Q: What does DFT-PBEsol give for the band of the antisymmetric N-H stretch of weakly hydrogen-bonded NH2 bonded to Si (2 modes per cell) at the reacting site after the step N-H* + HfCl4 → N-HfCl3* + HCl on low-cristobalite SiO2(101) (NH2 coverage: 4.9 nm⁻²) (supercell cross-section 1.6 nm²) (remark: one of several forms of this termination; the product may have lower forms)?
A: The avg. bond length (stretching bonds) is 1.022 Å.

Task: estimate the HSE06 on r²SCAN geometries result for an O atom (bonded to 2 In and 1 Zn; 3.94 Å from the defect) at an O vacancy (charge +2; the missing O was bonded to 4 Zn; nearest metals Zn at 2.3 Å, Zn at 2.4 Å, Zn at 2.4 Å, Zn at 3.3 Å and Zn at 3.4 Å) in amorphous InGaZnO4 (remark: such values missed their lab check; a learned potential made the glass).
Answer: ¹⁷O quadrupole coupling constant (C_Q) 2.61 MHz

Q: What does PBEsol ΔSCF on r²SCAN+rVV10 geometries give for a surface Ga atom (bonded to 2 O and 2 F, and to 2 Cl of the adsorbate; 0.9 Å below the adsorbate-free surface's top heavy atom) beside reacted HfCl4 (split into Cl3Hf (on F and Ga) and Cl (on Ga)) on fluorinated β-Ga2O3(010) with 2.9 terminal F and 8.7 μ-F per nm² (0.73 nm⁻² coverage) (remark: its lab check passed, but had no case like this; the surface is metastable, as it has a lower form; other products may be lower)?
A: The binding energy offset of the gallium 2p3/2 photoemission peak from the substrate's own peak is 0.70 eV.

Task: estimate the G0W0@ωB97X-D3(BJ)//ωB97X-D3(BJ) result for gaseous MoOCl(OtBu) (name: (tert-butoxo)chlorooxomolybdenum) (remark: not checked against measurements).
Answer: electron binding energy of occupied level 25, numbered downward from the highest with degenerate levels taken together 23.0 eV, electron binding energy of occupied level 26, numbered downward from the highest with degenerate levels taken together 24.0 eV, electron binding energy of occupied level 27, numbered downward from the highest with degenerate levels taken together 25.3 eV, electron binding energy of occupied level 28, numbered downward from the highest with degenerate levels taken together 28.0 eV and electron binding energy of occupied level 29, numbered downward from the highest with degenerate levels taken together 30.8 eV

Q: What does PBEsol on r²SCAN geometries give for the recoil ejection of H from the surface of initially bare Si(100), with buckled dimers (p(2×2)), then modified (added HCl: 1.7 per nm²) (kick along the outward normal to the H atom, which has 1 H-Si bond to the surface and lies 0.51 Å below the highest atom, 1.18 nm² cell at 0 K) (remark: the same calculation in r2SCAN missed its lab check on differences between elements' cohesive energies)?
A: The frozen-geometry removal energy E_rem of neutral H is 3.50 eV.

Q: What does DFT (r2SCAN) give for an In atom (bonded to 6 O; to 5 O without the defect; 3.82 Å from the defect) at interstitial H (charge -1; as H on metal; nearest metals Ga at 1.8 Å, In at 2.1 Å, In at 2.3 Å, In at 3.0 Å and Ga at 3.3 Å) in amorphous In-Ga mixed oxide with a molar In-to-Ga ratio of 1:1 (remark: such values missed their lab check, which had only other elements; a learned potential made the glass; usually not the lowest form at this charge)?
A: The C_Q(¹¹⁵In) is 327 MHz and the asymmetry parameter η of the electric field gradient tensor is 0.65.

Q: What does DD-r²SCAN give for a Ga vacancy paired with Be substituting for Ga in GaN (spin-polarized, total moment 3 μB at charge state -1 and 2 μB at charge state -2, not the lowest-energy structure but a metastable one at charge state -2) (remark: the spin is unsure; the carrier changes its orbital on the way; such barriers missed their lab check, and real ones can be far lower)?
A: The Marcus-theory energy barrier to electron capture, initial charge -1 is 0.52 eV and the Marcus hole-capture barrier, q = -2 is 0.94 eV.

Q: What does DFT-PBEsol give for rock-salt-structured MgO with 2 Hf-for-Mg substitutions and 2 Mg vacancies among 16 formula units (lowest in energy of the arrangements tried, relaxed to σ_ij = 0, C2/m space group) (remark: not checked against measurements)?
A: The lowest zone-centre optical mode frequency (30-atom cell, LO–TO splitting neglected) is 123 cm^-1 and the highest Γ-point optical phonon frequency (30-atom cell, without LO-TO splitting) is 713 cm^-1.

Q: What does RPBE on rescaled rev-vdW-DF2 geometries give for substitutional Ir at a site 1.5 Å below the W(100) surface (remark: the same calculation in rev-vdW-DF2 missed its lab check on pure metals)?
A: The reaction energy ΔE for host + Ir(s) → Ir-substituted host + W(s) is 0.33 eV and the impurity segregation energy, E(this site) − E(same site type 4.6 Å deep) is -0.17 eV.

Q: What does DFT (r2SCAN) give for Be (P63/mmc) ((10-10)[-12-10] shear loading, all other σ_ij = 0)?
A: The length of the most stretched Be–Be bond at 0% shear strain is 2.263 Å, the length of the most stretched Be–Be bond at 1.4% shear strain is 2.277 Å, the length of the most stretched Be–Be bond at 3.5% shear strain is 2.301 Å, the length of the most stretched Be–Be bond at 7% shear strain is 2.345 Å, the length of the most stretched Be–Be bond at 10.5% shear strain is 2.393 Å and the length of the most stretched Be–Be bond at 12.2% shear strain is 2.419 Å.

Q: What does r²SCAN+rVV10 give for SiMe3(NMe2) adsorbed on bare WC(0001), ending in W (molecularly adsorbed at 1.14 per nm²) (remark: this method missed its lab check; at best metastable, as a reacted form is lower in r2SCAN+rVV10)?
A: The E_ad (negative values indicate attraction to the surface) is -1.31 eV.

Task: estimate the transition-state theory on PBEsol result for a lone Zr adatom at a square-microfaceted A step on Pt(111) (remark: the same calculation in r2SCAN+rVV10 missed its lab check on barriers; the adatom is metastable, as it's lower once it enters or rearranges the surface; the prefactor is assumed, and may be tenfold off).
Answer: k_ex,down per path (T = 25 °C) 2.8e+10 s⁻¹ and k_ex,down per path (T = 100 °C) 7.1e+10 s⁻¹

Task: estimate the PBE0-D3(BJ) on r²SCAN+rVV10 geometries result for the reaction Al-O + NH3 → Al-NH2 + H-O of one molecule with one Al-O bond in LaAlO3 glass (at a representative 1.81 Å Al–O bond, attacked Al coordinated by 4 O, leaving O by 2 Al and 2 La at 94°, 97° and 158° to the bond) (remark: a learned potential made the glass).
Answer: calculated zone-center band gap of the bare supercell before adding the molecule 6.00 eV and calculated zone-centre energy gap of the cell before the neighbouring molecule reacts 6.09 eV

Task: estimate the DFT (r2SCAN) result for Si substituting for Hf paired with Nb substituting for Hf in baddeleyite-type HfO2 (total magnetic moment 0 μB for q = +1 and 1 μB for q = 0) (remark: this method missed its lab check).
Answer: E(0/1+) - E_VBM 3.43 eV and E_CBM - E(0/1+) 1.16 eV

Task: estimate the rev-vdW-DF2//r²SCAN+rVV10 result for C2H4 adsorbed on bare GaAs(110) (coverage 0.74 per nm², intact) (remark: the same calculation in r2SCAN+rVV10 missed its lab check).
Answer: E_ad (negative values indicate attraction to the surface) -0.38 eV

Q: What does r²SCAN+rVV10 give for a C atom (in C5H4; bonded to 2 C, and to 2 Cu of the surface) of the adsorbed product of the step C5H5* → C5H4* + H* (earlier: Cp is adsorbed alone) on Cu(111) (clean surface) (1.14 nm⁻² coverage) (remark: the product may have lower forms)?
A: The carbon–carbon bond length is 1.45 Å, the smallest r(C–Cu) to a substrate atom is 2.00 Å, the length of the longest bond from carbon to surface copper is 2.18 Å and the Δz above the uppermost heavy atom of the adsorbate-free surface is 1.7 Å.

Q: What does PBEsol at r²SCAN's lattice give for Ti substituting for In paired with C substituting for O in bixbyite In2O3 (charge +1, C1 symmetry, local vibrational mode: the highest of 2) (remark: its lab check passed, but had no case like this)?
A: The harmonic wavenumber ν̃ is 838 cm^-1.

Task: estimate the harmonic transition-state theory on rev-vdW-DF2 result for the reaction Ru(cymene)* + O* → Ru(cyclo[C(CH(CH3)2)CHCHC(CH2)CHCH])* + OH* on Ru(0001) (cymene: p-cymene) (remark: this method missed its lab check on barriers; an adsorbate's ring lies on the surface, and has nearly left its metal; no saddle, and the path may rise further).
Answer: log10 of the reverse rate constant in s⁻¹ at 300 °C, per site at unit coverages 2.1

Q: What does G0W0@ωB97X-D3(BJ)//ωB97X-D3(BJ) give for gaseous IrH(PF3)4 (name: hydridotetrakis(trifluorophosphine)iridium) (remark: not checked against measurements)?
A: The electron binding energy of occupied level 7, numbered downward from the highest with degenerate levels taken together is 16.2 eV, the electron binding energy of occupied level 8, numbered downward from the highest with degenerate levels taken together is 16.4 eV, the electron binding energy of occupied level 9, numbered downward from the highest with degenerate levels taken together is 16.9 eV, the electron binding energy of occupied level 10, numbered downward from the highest with degenerate levels taken together is 17.6 eV, the electron binding energy of occupied level 11, numbered downward from the highest with degenerate levels taken together is 18.0 eV and the electron binding energy of occupied level 12, numbered downward from the highest with degenerate levels taken together is 18.9 eV.

Q: What does DFT (r2SCAN) give for an O atom (bonded to 1 In and 3 Zn; 3.22 Å from the defect) at an O vacancy (charge 0; the missing O was bonded to 2 In and 2 Zn; nearest metals Zn at 1.7 Å, In at 1.8 Å, In at 2.1 Å, Zn at 2.3 Å and Zn at 3.0 Å) in amorphous In-Zn mixed oxide with a molar In-to-Zn ratio of 1:1 (remark: not checked against measurements; a learned potential made the glass; with the core hole its sign may differ)?
A: The O 1s binding energy shift without final-state effects, relative to the O average in the defect-free film is 0.47 eV and the initial-state O 1s core-level shift (CLS) from the same atom's binding energy in the pristine structure is 0.13 eV.

Task: estimate the r²SCAN+rVV10 result for the reaction CH3* → CH3(g) (desorption of a radical) at a surface Si atom on otherwise H-covered 3C-SiC(001)-2×1 (a neighbouring Si bears H, 1.52 nm² cell).
Answer: Si–C bond length in the reactant state, before scission 1.88 Å

Q: What does HSE06 ΔSCF on r²SCAN+rVV10 geometries give for a B atom (bonded to 3 Cl, and to Ge of the surface) of intact adsorbed BCl3 on clean Ge(100)-p(2×2) with buckled dimers (0.78 nm⁻² coverage) (remark: its lab check passed, but had no case like this; partly dissociated, with a bond stretched by over 18%; at best metastable, as a reacted form is lower; less sure, as electrons probably drifted into a level that the hole pulls down)?
A: The B 1s core-level binding energy (CLBE, from the surface's pre-adsorption vacuum level, aligned to one measured peak) is 196.12 eV.

Q: What does r²SCAN with a full core hole give for an O atom (neighbours Ga at 1.84 Å (which has 4 O), Ga at 2.08 Å (6 O), In at 2.13 Å (4 O), In at 2.39 Å (6 O)) in amorphous In-Ga-Zn oxide (In:Ga:Zn = 3:2:1) (defect-free, quenched sample 5, 1 eV broadening, energy scale calibrated to ZnO's measured peak) (remark: such values missed their lab check; a learned potential made the glass)?
A: The rising-edge energy at 0.25 Mb in the O K-edge absorption spectrum is 532.24 eV, the O K-edge XAS intensity-weighted average energy (IWAE, 528–548 eV) is 538.36 eV, the position of the 1st of 3 absorption peaks at the O K edge is 534.1 eV, the O K-edge XAS peak position (peak 2 of 3) is 536.2 eV and the photon energy at the 3rd of 3 O K-edge absorption maxima is 538.4 eV.

Task: estimate the LDA on r²SCAN+rVV10 geometries result for a freestanding ZrO2 membrane with (101) faces and 8 cation layers, derived from the polar oIII polymorph (Pca2_1) (polar c axis, 1 O replaced by N on the positive surface and 1 by F on the negative surface per 37 Å² cell) (remark: not checked against measurements; the bare film is only metastable).
Answer: energy change from the bare film (per pair of charges put on the faces, taking up HF and NH3 and giving off H2O, negative if favorable) -0.519 eV

Q: What does DFT (r2SCAN) give for an O atom (bonded to 4 In; 3.15 Å from the defect) at an O vacancy (charge 0; the missing O was bonded to 3 In; nearest metals In at 1.7 Å, In at 2.1 Å, In at 3.4 Å, In at 3.6 Å and In at 3.8 Å) in amorphous In-Zn mixed oxide with a molar In-to-Zn ratio of 2:1 (remark: not checked against measurements; a learned potential made the glass; it may ionize in a larger cell; with the core hole its sign may differ)?
A: The O 1s binding energy shift without final-state effects, relative to the O average in the defect-free film is 0.06 eV and the initial-state O 1s core-level shift (CLS) from the same atom's binding energy in the pristine structure is -0.25 eV.

Task: estimate the G0W0@r²SCAN + r²SCAN relaxation energies result for Pd substituting for Hf in ordered Hf0.5Zr0.5O2 (P-1) (chemically ordered alloy) (remark: less sure for a partly filled d or f shell; a charge may not be stable; the host's gap may be too narrow; not converged with the cell's size; not checked against measurements).
Answer: E(1−/0) - E_VBM 2.41 eV and E(2−/1−) - E_VBM 2.54 eV

Task: estimate the r²SCAN ΔSCF on r²SCAN+rVV10 geometries result for an N atom (in a molecule with no bond to the surface; bonded to H, N and C; donating an H bond to N) of intact adsorbed benzotriazole on β-Si3N4(0001) surface with 6.0 NH2 and 6.0 NH groups per nm² (0.67 nm⁻² coverage) (remark: not checked against measurements).
Answer: core-level N 1s binding-energy shift (relative to N bonded to H, C and N in gaseous benzotriazole) -2.26 eV, initial-state part of the N 1s shift (relative to N bonded to H, C and N in gaseous benzotriazole) -1.14 eV and final-state (screening) part of the N 1s shift (relative to N bonded to H, C and N in gaseous benzotriazole) -1.12 eV

Task: estimate the DFT (r2SCAN) result for an O atom (bonded to 3 Ga at 1.87 to 2.03 Å) in amorphous In-Ga-Zn oxide (In:Ga:Zn = 1:4:1) (defect-free, quenched sample 4) (remark: such values missed their lab check; a learned potential made the glass).
Answer: ¹⁷O quadrupole coupling constant (C_Q) 5.60 MHz and asymmetry parameter η of the electric field gradient tensor 0.61

Q: What does ωB97X-D3(BJ) give for the gas-phase reaction WO2Cl2 + PH3 → WO2(PH2)Cl + HCl?
A: The length of the new tungsten–phosphorus bond in the first reaction product is 2.44 Å, the Mayer bond order between the newly bonded W and P atoms in the first product is 1.06, the charge on W in the first product from Hirshfeld population analysis is 0.71 e, the r_H–Cl (new bond in product 2) is 1.28 Å and the MBO of the newly formed H–Cl bond in product 2 is 0.99.

Q: What does optB88-vdW//rev-vdW-DF2 give for the CHOH* fragmentation step giving CH* + OH* on a RuAl(110) slab with an Al/Ru mixed termination (remark: the same calculation in rev-vdW-DF2 missed its lab check)?
A: The activation energy (E_a) relative to the adsorbed reactant state is 0.01 eV.

Task: estimate the HSE06+D3(BJ) result for an O dangling bond (backed by two Hf) with F in place of the O near the interface of amorphous HfO2 on monolayer WS2 (a-HfO2 side of interface 2, d = 1.5 Å) (remark: one site in one model; not checked against measurements).
Answer: passivation reaction energy (negative if exothermic) exchanging atoms with F2 molecules and O2 molecules (Fermi level at mid-gap of monolayer WS2) -2.32 eV

Task: estimate the DFT (r2SCAN) result for missing O atom with 2 F atoms added, near the boundary of amorphous SiO2 on amorphous InGaZnO4 (a-InGaZnO4 side of interface 1, d = 2.2 Å) (remark: one site in one model; a lower structure may be missing; not checked against measurements).
Answer: binding energy of 2 F atoms relative to separate interstitials 5.1 Å into amorphous InGaZnO4 (positive if bound), Fermi level at the amorphous InGaZnO4 valence-band edge 2.70 eV